{"compound": "Fe4Ni5(100)", "space_group": "No. 139", "system": "15.0 Å thin film", "method": "r2SCAN", "specific surface energy [J/m2]": 2.6}
{"compound": "Cu2GeSSe2", "space_group": "Imm2", "system": "(010) surface, 11.5 Å film", "method": "PBEsol", "specific surface energy [J/m2]": 0.3}
{"compound": "Cs2CeI6", "space_group": "Fm-3m", "system": "(111) surface, 20.3 Å film", "method": "HSE06", "remark": "doubtful: it includes the strain energy of another functional's geometry", "specific surface energy [J/m2]": 0.0}
{"compound": "Ir2PdGa3(110)", "space_group": "No. 123", "system": "8.2 Å thin film", "method": "r2SCAN", "specific surface energy [J/m2]": 1.5}
{"compound": "FeGa2Al6(10-10)", "space_group": "No. 189", "system": "12.1 Å thin film", "method": "PBEsol", "specific surface energy [J/m2]": 1.0}
{"compound": "HfTiGe4(110)", "space_group": "No. 12", "system": "11.8 Å thin film", "method": "PET-OMat-S (machine-learned potential)", "specific surface energy [J/m2]": 1.0}
{"compound": "Zr2Co3Si4(110)", "space_group": "No. 64", "system": "7.2 Å thin film", "method": "PET-OMat-S (machine-learned potential)", "specific surface energy [J/m2]": 2.1}
{"compound": "HfWSi2C4", "space_group": "P3m1", "system": "(11-20) surface, 8.0 Å film", "method": "r2SCAN+SOC", "remark": "doubtful: it includes the strain energy of another functional's geometry", "specific surface energy [J/m2]": 1.6}
{"compound": "BiTeS", "space_group": "C2/m", "system": "(010) surface, 8.5 Å film", "method": "r2SCAN", "remark": "doubtful: it includes the strain energy of another functional's geometry", "specific surface energy [J/m2]": 0.3}
{"compound": "Sc6PAs5(010)", "space_group": "No. 12", "system": "17.1 Å thin film", "method": "PBEsol", "specific surface energy [J/m2]": 1.5}
{"compound": "PbCd4Te5(100)", "space_group": "No. 44", "system": "9.2 Å thin film", "method": "HSE12", "remark": "doubtful: it includes the strain energy of another functional's geometry", "specific surface energy [J/m2]": 0.2}
{"compound": "MgHgSe2(100)", "space_group": "No. 33", "system": "14.8 Å thin film", "method": "r2SCAN", "specific surface energy [J/m2]": 0.3}
{"compound": "WIr(110)", "space_group": "No. 123", "system": "11.7 Å thin film", "method": "r2SCAN", "specific surface energy [J/m2]": 3.7}
{"compound": "Ti2Ta2Zn(100)", "space_group": "No. 69", "system": "5.2 Å thin film", "method": "PBEsol", "specific surface energy [J/m2]": 2.2}
{"compound": "La6AlTe2(10-10)", "space_group": "No. 189", "system": "14.9 Å thin film", "method": "PBEsol", "specific surface energy [J/m2]": 0.8}
{"compound": "PdNiSn2(11-20)", "space_group": "No. 164", "system": "8.0 Å thin film", "method": "WC", "remark": "doubtful: it includes the strain energy of another functional's geometry", "specific surface energy [J/m2]": 1.3}
{"compound": "FeCo5Pd2", "space_group": "P3m1", "system": "(11-20) surface, 3.8 Å film", "method": "EAM (force field)", "specific surface energy [J/m2]": 2.0}
{"compound": "Sc4Au2AgGa(11-20)", "space_group": "No. 166", "system": "7.1 Å thin film", "method": "vdW-DF2", "remark": "doubtful: it includes the strain energy of another functional's geometry", "specific surface energy [J/m2]": 0.9}
{"compound": "NbPt2(110)", "space_group": "No. 139", "system": "4.8 Å thin film", "method": "r2SCAN+rVV10+SOC", "remark": "doubtful: it includes the strain energy of another functional's geometry", "specific surface energy [J/m2]": 2.1}
{"compound": "CaCu2Al", "space_group": "R3m", "system": "(11-20) surface, 6.3 Å film", "method": "HSE12s", "remark": "doubtful: it includes the strain energy of another functional's geometry", "specific surface energy [J/m2]": 1.0}
{"compound": "Mg2Cd2HgTe5(100)", "space_group": "No. 44", "system": "9.2 Å thin film", "method": "r2SCAN+SOC", "remark": "doubtful: it includes the strain energy of another functional's geometry", "specific surface energy [J/m2]": 0.3}
{"compound": "BaZn2Sb2", "space_group": "P-3m1", "system": "(11-20) surface, 9.1 Å film", "method": "rMS-RPBEl", "remark": "doubtful: it includes the strain energy of another functional's geometry", "specific surface energy [J/m2]": 0.3}
{"compound": "strontium phosphide (Sr3P2)", "space_group": "No. 164", "system": "(10-10)-oriented surface, 13.2 Å thin film", "method": "PET-OMat-S+D3(BJ) (machine-learned potential)", "specific surface energy [J/m2]": 1.2}
{"compound": "V7W2Mo2", "space_group": "C2/m", "system": "(001) surface, 17.1 Å film", "method": "optPBE-vdW", "remark": "doubtful: it includes the strain energy of another functional's geometry", "specific surface energy [J/m2]": 2.9}